Calculated properties

Within vdW-DF3-opt2, In2Mg3Sn3 (P-1) is found to have a DOS within ~0.4 eV of E_F of 0.418 states/eV per atom.
AlGa2B3N6 (P31m) was studied in PBEsol, where its orientationally averaged effective hole mass (harmonic average) equals 0.784 mₑ, its G_VRH equals 140.9 GPa, its isotropic Young's modulus in the Voigt–Reuss–Hill (VRH) scheme equals 355.4 GPa, its maximum phonon frequency at Γ (simulation cell) equals 1040 cm-1, its ΔE_mix vs. P3m1 AlBN2 and P3m1 GaBN2 equals -1.936 meV/atom and its Poisson's ratio from the Hill-averaged bulk and shear moduli equals 0.261.
Within PBEsol+DMFT, a neutral V_Te center in K3NbSeTe3 (R3m) (calculated in a cell of 32 atoms) is found to have a largest persistent d-electron local moment in the paramagnet of 1.866 Bohr magnetons and an instantaneous d-shell moment (maximum over sites) of 2.311 Bohr magnetons.
The (10-10) surface plane of AuCoS2 (R-3m) (4.8-Å-thick slab) was studied in HSE06 (remark: doubtful), where its magnetic moment equals 0.07 Bohr magnetons per atom.
The (110) surface plane of ordered SrMg0.5Zn0.5 (P4/mmm) (8.2-Å-thick slab) was studied in rMS-RPBEl (remark: doubtful), where its DOS within ~0.2 eV of E_F equals 0.980 states/eV per atom.
Within HSE06, the (11-20) surface of V6Mo (R-3) (5.6 Å film) (remark: doubtful: it includes the strain energy of another functional's geometry) is found to have a γ_surf of 3.18 J/m2.
A Pb_Sb center in Sb2Te3 (Fdd2) (substituted fraction x = 1/12) was studied in LDA (remark: doubtful: it includes the strain energy of another functional's geometry), where its ΔE_sub equals -0.06 eV.
Within r²SCAN, the (11-20) surface plane of Ca5Mg (P-6m2) (3.8-Å-thick slab) is found to have a DOS within ~0.2 eV of E_F of 1.309 states/eV per atom.
The (101) surface plane of Mo5W4Zr (P4/mmm) (12.4-Å-thick slab) was studied in HSE06, where its DOS within ~0.2 eV of E_F equals 0.527 states/eV per atom.
The (0001) surface of Mn3C2 (R-3c) (6.6 Å film) was studied in PBEsol+DMFT, where its largest persistent d-electron local moment in the paramagnet equals 2.154 Bohr magnetons and its instantaneous d-shell moment (maximum over sites) equals 2.736 Bohr magnetons.
Within PBEsol, a Fe_Ge center (6-fold site) in monoclinic CaGe2O5 (substituted fraction x = 1/8) is found to have a total magnetization of the cell of 4 Bohr magnetons and a largest local spin magnetic moment μ_spin of 2.956 Bohr magnetons.
An Al_As center (site 2 of 2) in As5Ca8S (I-4) (substituted fraction x = 1/10) was studied in SevenNet-0 (machine-learned potential), where its ΔE_sub equals 2.37 eV.
Within rev-vdW-DF2, a neutral V_Sn center (site 2 of 2) in CaSe5Sn4 (Immm) (30-atom simulation cell, with respect to the elemental phases) (remark: doubtful: it includes the strain energy of another functional's geometry) is found to have a defect formation energy of 1.23 eV.
Within HSE06, a film, in (100) orientation, of CuO6RhSr2 (thickness ~10 Å, C replacing the outermost O atoms) (remark: doubtful: the k-points may have missed a band edge, or a crossing of bands) is found to have a calculated band gap of 0.39 eV.
A neutral V_Sr center (site 1 of 2) in Cu2O8Sr5 (I4/mmm) (calculated in a cell of 45 atoms) was studied in DD-RSH-CAM, where its calculated HOMO-LUMO gap equals 0.544 eV, its total magnetization of the cell equals 2 Bohr magnetons and its largest local spin magnetic moment μ_spin equals 0.566 Bohr magnetons.
A neutral V_O center (next to 2 Lu and 2 Ti) in Lu2O5Ti (P2_1/m) (calculated in a cell of 32 atoms) was studied in HSE06, where its calculated widest DOS gap near the Fermi level E_F equals 3.133 eV and its calculated HOMO-LUMO gap equals 1.524 eV.
Ge4SiSn (Cm) was studied in SevenNet-l3i5 (machine-learned potential), where its Debye temperature from elastic constants equals 262.0 K.
Within r²SCAN, Sn2BiSbSe5 (Cm) is found to have an a-axis lattice constant of 13.35 Å, a b-axis length of 5.895 Å, a unit-cell edge length c of 9.417 Å, a crystallographic density D_x of 6.062 g cm⁻³, a mean NN distance of 2.781 Å and an angle β between the conventional lattice vectors a and c of 134.6 degrees.
Within PET-OMAD-S (machine-learned potential), LaP2PdRh (P4/nmm) is found to have a volume of 17.0 Å3/atom.
The (100) surface plane of AuGaMg2Se4 (I-42m) (11.9-Å-thick slab) was studied in LDA, where its electron affinity (EA) equals 4.92 eV.
The (001) surface plane of F6MnTi (Fm-3m) (4.0-Å-thick slab) was studied in PBEsol, where its electron affinity (EA) equals 5.21 eV.
A neutral Ga_i center in Al2Ga6N5P3 (Cm) (calculated in a cell of 32 atoms) was studied in HSE06, where its DOS within ~0.4 eV of E_F equals 0.111 states/eV per atom.
Ru substituting for Cu in L12 AuCu3 (Pm-3m) (1 in 24) was studied in PBEsol (remark: doubtful), where its ΔE_sub equals 1.23 eV.
Within r²SCAN+D3(BJ), an ultrathin sheet of MoReS3Te (Pmn2_1) (4L) (remark: doubtful: the differences between the cells may be largely numerical noise or rounding) is found to have a DOS within ~0.2 eV of E_F of 0.596 states/eV per atom.
A film, in (110) orientation, of Ni3Sr2 (film thickness ~9 Å) was studied in HSE06, where its DOS within ~0.2 eV of E_F equals 0.488 states/eV per atom.
A neutral Pb-on-Te antisite (next to 3 K, 1 Pb and 2 Zr) in K2PbZrTe4 (P2/m) (32-atom cell, from the pure elements) was studied in LDA (remark: doubtful: it includes the strain energy of another functional's geometry), where its defect formation energy equals 2.57 eV.
AgInSe2 (Pna2_1) was studied in MS1 (remark: doubtful: it includes the strain energy of another functional's geometry), where its E_form equals -0.40 eV per atom. Experiment gives AgInSe2 (I-42d) a formation enthalpy of -241.8 kJ/mol.
Within rVV10, a Sr_In center (site 1 of 2) in In3Te4 (R-3m) (substituted fraction x = 1/12) is found to have a DOS within ~0.4 eV of E_F of 0.319 states/eV per atom.
The (010) surface plane of Pd5Te (Cmmm) (11.5-Å-thick slab) was studied in HSE06, where its DOS within ~0.2 eV of E_F equals 0.388 states/eV per atom.
Within PBEsol, Li2Na2S7SeV4 (Cm) is found to have an orientationally averaged effective hole mass (harmonic average) of 1.061 mₑ, a G_VRH of 56.67 GPa, an isotropic Young's modulus in the Voigt–Reuss–Hill (VRH) scheme of 138.2 GPa, a maximum phonon frequency at Γ (simulation cell) of 456.8 cm-1, a ΔE_mix vs. P-3m1 NaLiV2S4 and P-3m1 NaLiV2Se4 of 4.033 meV/atom and a Poisson's ratio from the Hill-averaged bulk and shear moduli of 0.220.
Ge3Nb4SiW2 (Amm2) was studied in rev-vdW-DF2 (remark: doubtful: it includes the strain energy of another functional's geometry), where its E_form equals -0.18 eV per atom.
Within rVV10, a Ru_Ga center in β-GaSe (substituted fraction x = 1/16) is found to have a ΔE_sub of 2.49 eV.